Calculated properties

compound & symmetry & method & remark & ΔE_f [eV/atom] \\
\hline
ScGaN₂ & P-3m1, No. 164 & DFT (LDA) & - & -1.56 \\
Mo₃Si₃C₅ & Cm, No. 8 & DFT-PBE & doubtful: it includes the strain energy of another functional's geometry & 0.38 \\
HfTiMo₂Si₈ & Pm, No. 6 & SevenNet-l3i5 (machine-learned potential) & - & -0.49 \\
Sn₂GeSiO₈ & Cmm2, No. 35 & WC & doubtful: it includes the strain energy of another functional's geometry & -1.92 \\
Li2PtH4 & I4/mmm & MACE-MPA-0 (machine-learned potential) & - & -0.49 \\
MgCdZn₂O₄ & P1, No. 1 & DFT-PBEsol & - & -1.63 \\
BaPbZr2O6 & P4/mmm & DFT-r2SCAN & - & -3.13 \\
RbLiNb₂O₆ & R32, No. 155 & DFT-PBE & - & -2.44 \\